| Crystal | Functional | Metal–substrate distance [Å] |
|---|---|---|
| Au(001) on an Al-terminated 211 MAX-type Nb$_{2}$AlC(0001) substrate | r²SCAN+rVV10 | 1.80 |
| Tl(0001) on a wurtzite-type ZnO(11$\bar{2}$0) substrate | r²SCAN+rVV10 | 2.42 |
| Ir(111) on a bismite-type Bi$_{2}$O$_{3}$($\bar{1}$01) substrate | r²SCAN+rVV10 | 2.03 |
| Hf(0001) on a C(0001) (graphite type) substrate | r²SCAN+rVV10 | 2.13 |
| W(110) on a Zr-terminated orthorhombic perovskite-type CaZrO$_{3}$(010) substrate | r²SCAN+rVV10 | 2.12 |
| CuAu(101) on a rhombohedral trifluoride-type AlF$_{3}$(11$\bar{2}$0) substrate | r²SCAN+rVV10 | 2.21 |
| Na(110) on SnO(001) (litharge structure) | r²SCAN+rVV10 | 3.18 |
| Ni(111) on ZnGa2O4(001) (spinel structure) | r²SCAN+rVV10 | 1.68 |
| Rh(001) on a SrO-terminated cubic perovskite-type SrTiO$_{3}$(001) substrate | r²SCAN+rVV10 | 2.34 |
| Co(0001) on a rhombohedral perovskite-type LaAlO$_{3}$(10$\bar{1}$0) substrate | r²SCAN+rVV10 | 1.54 |
| Mo(110) on a MnP-type IrSi(011) substrate | r²SCAN+rVV10 | 1.89 |
| Pt(111) on a zircon-type ScPO$_{4}$(100) substrate | r²SCAN+rVV10 | 2.12 |